Simulation summary

Within CCSD(T)//ωB97X-D3(BJ), gaseous AgH (name: silver monohydride) (remark: not checked against measurements) is found to have a vertical ionization energy of 9.37 eV, an adiabatic ionization potential of 9.33 eV, a vertical first electron affinity of 0.50 eV, an adiabatic electron affinity of 0.54 eV and a negative-ion vertical detachment energy of 0.57 eV.
Within r2SCAN-D4//ωB97X-D3(BJ), gaseous RuCl2(OH) (name: dichloro(hydroxo)ruthenium) (remark: not checked against measurements; a ground state's spin is unsure) is found to have a vertical ionization energy of 9.16 eV, an adiabatic ionization potential of 8.85 eV, a vertical first electron affinity of 2.25 eV and an adiabatic electron affinity of 2.68 eV.
gaseous Lu(OH) (name: hydroxolutetium) was studied in ωB97M-V//ωB97X-D3(BJ) (remark: not checked against measurements), where its vertical ionization energy equals 6.80 eV and its adiabatic ionization potential equals 6.77 eV.
Within CCSD(T)//ωB97X-D3(BJ), gaseous TaH2 (name: tantalum dihydride) (remark: not checked against measurements; a ground state's spin is unsure) is found to have a vertical ionization energy of 7.44 eV, an adiabatic ionization potential of 7.35 eV and an adiabatic electron affinity of 1.06 eV.
Within B2GP-PLYP-D3(BJ)//ωB97X-D3(BJ), gaseous AlMe(NEtMe) (name: (ethylmethylamido)(methyl)aluminium) (remark: not checked against measurements) is found to have a vertical ionization energy of 7.04 eV, an adiabatic ionization potential of 5.88 eV, a vertical first electron affinity of 0.58 eV, an adiabatic electron affinity of 0.92 eV and a negative-ion vertical detachment energy of 1.17 eV.
gaseous ZrPhCl3 (name: trichloro(phenyl)zirconium) was studied in PBE0-D3(BJ)//ωB97X-D3(BJ) (remark: not checked against measurements), where its vertical ionization energy equals 9.39 eV, its adiabatic ionization potential equals 8.77 eV, its vertical first electron affinity equals 1.13 eV, its adiabatic electron affinity equals 1.41 eV and its negative-ion vertical detachment energy equals 1.85 eV.
Within PBE0-D3(BJ)//ωB97X-D3(BJ), gaseous InH(OtBu) (name: (tert-butoxo)hydridoindium) (remark: not checked against measurements) is found to have a vertical ionization energy of 7.58 eV, an adiabatic ionization potential of 6.67 eV, a vertical first electron affinity of 1.27 eV, an adiabatic electron affinity of 1.77 eV and a negative-ion vertical detachment energy of 2.16 eV.
gaseous MoO2(NEt2) (name: (diethylamido)dioxomolybdenum) was studied in PBE0-D3(BJ)//ωB97X-D3(BJ) (remark: not checked against measurements), where its vertical ionization energy equals 8.15 eV, its adiabatic ionization potential equals 7.79 eV, its vertical first electron affinity equals 1.23 eV, its adiabatic electron affinity equals 1.40 eV and its negative-ion vertical detachment energy equals 1.46 eV.
Within PBE0-D3(BJ)//ωB97X-D3(BJ), gaseous BH(NEtMe) (name: (ethylmethylamido)hydridoboron) (remark: not checked against measurements) is found to have a vertical ionization energy of 7.55 eV and an adiabatic ionization potential of 6.30 eV.
gaseous Si(NEt2)(OMe)2 (name: (diethylamido)dimethoxosilicon) was studied in ωB97M-V//ωB97X-D3(BJ) (remark: not checked against measurements), where its vertical ionization energy equals 6.95 eV, its adiabatic ionization potential equals 5.39 eV, its vertical first electron affinity equals 0.45 eV, its adiabatic electron affinity equals 1.43 eV and its negative-ion vertical detachment energy equals 2.20 eV.
Within B2GP-PLYP-D3(BJ)//ωB97X-D3(BJ), gaseous NbEtCl4 (name: tetrachloro(ethyl)niobium) (remark: not checked against measurements) is found to have a vertical ionization energy of 9.98 eV, an adiabatic ionization potential of 8.61 eV, a vertical first electron affinity of 2.21 eV, an adiabatic electron affinity of 2.60 eV and a negative-ion vertical detachment energy of 2.83 eV.
gaseous MoO2Cl2(AsH3) (name: (arsine)dichlorodioxomolybdenum) was studied in B2GP-PLYP-D3(BJ)//ωB97X-D3(BJ) (remark: not checked against measurements), where its vertical ionization energy equals 10.18 eV, its adiabatic ionization potential equals 9.16 eV, its vertical first electron affinity equals 1.19 eV, its EA_ad (anion is a loosely bound fragment complex) equals 2.32 eV and its VDE of the anionic complex of weakly interacting fragments equals 2.78 eV.
Within CCSD(T)//ωB97X-D3(BJ), gaseous Al(NH3) (name: amminealuminium) (remark: not checked against measurements; a structure keeps a stray imaginary mode) is found to have a vertical ionization energy of 4.94 eV, an adiabatic ionization potential of 4.96 eV and an EA_ad (anion is a loosely bound fragment complex) of 0.14 eV.
gaseous Ti(MeCp)I3 (name: triiodo(methylcyclopentadienyl)titanium) was studied in ωB97M-V//ωB97X-D3(BJ) (remark: not checked against measurements), where its vertical ionization energy equals 8.51 eV and its IP_ad (cation rearranges during geometry optimization) equals 8.31 eV.
Within r2SCAN-D4//ωB97X-D3(BJ), gaseous SiCl2(NH2)2 (name: diaminodichlorosilane) (remark: not checked against measurements) is found to have a vertical ionization energy of 9.64 eV and an adiabatic ionization potential of 9.01 eV.
Within B2GP-PLYP-D3(BJ)//ωB97X-D3(BJ), gaseous Ir(N2) (name: (dinitrogen)iridium) (remark: not checked against measurements) is found to have a vertical ionization energy of 8.40 eV, an adiabatic ionization potential of 8.38 eV and a vertical first electron affinity of 1.15 eV.
gaseous Al(NH2)2 (name: diamidoaluminium) was studied in ωB97M-V//ωB97X-D3(BJ) (remark: not checked against measurements), where its vertical ionization energy equals 7.57 eV, its adiabatic ionization potential equals 6.47 eV, its vertical first electron affinity equals 0.78 eV, its adiabatic electron affinity equals 1.12 eV and its negative-ion vertical detachment energy equals 1.38 eV.
Within B2GP-PLYP-D3(BJ)//ωB97X-D3(BJ), gaseous AlBr3(NHMe2) (name: tribromo(dimethylamine)aluminium) (remark: not checked against measurements) is found to have a vertical ionization energy of 9.83 eV, an adiabatic ionization potential of 9.29 eV, an adiabatic electron affinity of -0.01 eV and a negative-ion vertical detachment energy of 1.74 eV.
gaseous TiMeF (name: fluoro(methyl)titanium) was studied in PBE0-D3(BJ)//ωB97X-D3(BJ) (remark: not checked against measurements), where its vertical ionization energy equals 7.43 eV, its adiabatic ionization potential equals 7.21 eV, its vertical first electron affinity equals 0.60 eV, its adiabatic electron affinity equals 0.63 eV and its negative-ion vertical detachment energy equals 0.66 eV.
Within PBE0-D3(BJ)//ωB97X-D3(BJ), gaseous RuF(CO)3 (name: tricarbonylfluororuthenium) (remark: not checked against measurements) is found to have a vertical ionization energy of 9.26 eV, an adiabatic ionization potential of 8.09 eV, a vertical first electron affinity of 2.25 eV, an adiabatic electron affinity of 2.66 eV and a negative-ion vertical detachment energy of 3.50 eV.
gaseous CoBr3 (name: cobalt tribromide) was studied in PBE0-D3(BJ)//ωB97X-D3(BJ) (remark: not checked against measurements), where its vertical ionization energy equals 10.11 eV, its IP_ad (cation rearranges during geometry optimization) equals 9.80 eV and its adiabatic electron affinity equals 4.29 eV.
Within CCSD(T)//ωB97X-D3(BJ), gaseous AlH2(NHtBu) (name: (tert-butylamido)dihydridoaluminium) is found to have a vertical ionization energy of 8.98 eV.
Within ωB97M-V//ωB97X-D3(BJ), gaseous Se(SiMe3)F (name: fluoro(trimethylsilyl)selenium) (remark: not checked against measurements) is found to have a vertical ionization energy of 8.80 eV, an adiabatic ionization potential of 8.46 eV, a vertical first electron affinity of 0.05 eV, an adiabatic electron affinity including structural rearrangement of the anion of 2.03 eV and a VDE of the rearranged anion of 3.76 eV.
Within r2SCAN-D4//ωB97X-D3(BJ), gaseous Ge(SiCl3)Cl3 (name: trichloro(trichlorosilyl)germane) (remark: this method's mean absolute error is over its lab check's limit) is found to have a vertical ionization energy of 10.19 eV.